{"formula": "Nb₄O₁₀TiV₃(1 0 0) surface", "sg": "C2/c, #15", "xc": "r²SCAN+U", "surface energy [J/m2]": 2.00}